- orthorhombic Lu₂Sc₂S₄BrCl₃ (Fmm2): DFT (r2SCAN) (remark: doubtful: it includes the strain energy of another functional's geometry) formation enthalpy -2.33 eV/atom
- rhombohedral Pb₂Bi₂STe₄ (R3m): r²SCAN+rVV10 formation enthalpy -0.35 eV/atom
- monoclinic Na₆H₄IBr (C2/m): DFT-PBEsol lowest zone-center optical phonon frequency (negative if imaginary) 53.12 cm^-1, mean clamped-ion dielectric constant 3.380, orientationally averaged refractive index in the long-wavelength limit 1.838
- trigonal HfTiBS (P3̄m1): PBEsol+DMFT largest lasting magnetic moment of any d shell in the paramagnetic regime 0.125 Bohr magnetons, largest instantaneous d-shell magnetic moment 1.559 Bohr magnetons, quasiparticle mass enhancement 1/Z 1.109